## F occupying the oxygen site in underdense a-InGaZnO4 (ρ = 4.75 g cm⁻³), oxygen site, original nearest neighbors: Ga 1.83 Å, In 2.10 Å, In 2.21 Å
HISS results
remark: a learned potential made the glass; not checked against measurements; one site in one model
ΔE for filling V_O with ½F2 (q = 0 → +1, EF = E_CBM, negative if favorable): -3.93 eV
ΔE for filling V_O with ½F2 (q = +2 → +1, EF = E_CBM, negative if favorable): -5.88 eV